Computed values

We ran r2SCAN on a Hf_Ti center in tetragonal PbTiO₃ and found that its Q_Bader(Hf), q = 0 is 2.64 e.